{"formula": "La2FeRhSi2", "sg": "P-4m2", "xc": "r2SCAN meta-GGA", "V_zz(Rh) [×10²¹ V/m²]": 0.94, "rhodium electric field gradient (EFG) asymmetry parameter": 0.00, "V_zz(Si) [×10²¹ V/m²]": 0.42, "silicon electric field gradient (EFG) asymmetry parameter": 0.51}
{"formula": "BaIn2CrF8", "sg": "P-1", "xc": "r²SCAN+U", "V_zz(Ba) [×10²¹ V/m²]": -7.31, "barium electric field gradient (EFG) asymmetry parameter": 0.17, "absolute value of the nuclear quadrupole coupling constant of barium [MHz]": 41.7, "position of the highest-frequency peak in the barium NQR spectrum [MHz]": 21.0, "V_zz(In) [×10²¹ V/m²]": -23.7, "indium electric field gradient (EFG) asymmetry parameter": 0.28}
{"formula": "K2SiS4", "sg": "C2/m", "xc": "r²SCAN+rVV10", "V_zz(Si) [×10²¹ V/m²]": -4.10, "silicon electric field gradient (EFG) asymmetry parameter": 0.30}
{"formula": "CaIr2", "sg": "P63/mmc", "xc": "r2SCAN meta-GGA", "V_zz(Ca) [×10²¹ V/m²]": 0.10, "calcium electric field gradient (EFG) asymmetry parameter": 0.00, "absolute value of the nuclear quadrupole coupling constant of calcium [MHz]": 0.102, "position of the highest-frequency peak in the calcium NQR spectrum [MHz]": 0.022}
{"formula": "Y2Ag5Zn12", "sg": "R-3m", "xc": "r2SCAN meta-GGA", "V_zz(Y) [×10²¹ V/m²]": 0.56, "yttrium electric field gradient (EFG) asymmetry parameter": 0.00}
{"formula": "Ag2Mg2AsO6", "sg": "C2/m", "xc": "r2SCAN meta-GGA", "V_zz(Ag) [×10²¹ V/m²]": -12.3, "silver electric field gradient (EFG) asymmetry parameter": 0.29, "V_zz(Mg) [×10²¹ V/m²]": 1.09, "magnesium electric field gradient (EFG) asymmetry parameter": 0.11, "absolute value of the nuclear quadrupole coupling constant of magnesium [MHz]": 5.26, "position of the highest-frequency peak in the magnesium NQR spectrum [MHz]": 1.58}
{"formula": "CdScNpO6", "sg": "P-31c", "xc": "r2SCAN meta-GGA", "V_zz(Cd) [×10²¹ V/m²]": 1.94, "cadmium electric field gradient (EFG) asymmetry parameter": 0.00, "V_zz(Sc) [×10²¹ V/m²]": 2.85, "scandium electric field gradient (EFG) asymmetry parameter": 0.00, "absolute value of the nuclear quadrupole coupling constant of scandium [MHz]": 15.2, "position of the highest-frequency peak in the scandium NQR spectrum [MHz]": 3.25}
{"formula": "NaBiHgF6", "sg": "P3", "xc": "r2SCAN meta-GGA", "V_zz(Na) [×10²¹ V/m²]": 1.34, "sodium electric field gradient (EFG) asymmetry parameter": 0.00, "absolute value of the nuclear quadrupole coupling constant of sodium [MHz]": 3.37, "position of the highest-frequency peak in the sodium NQR spectrum [MHz]": 1.68, "V_zz(Bi) [×10²¹ V/m²]": 3.43, "bismuth electric field gradient (EFG) asymmetry parameter": 0.00}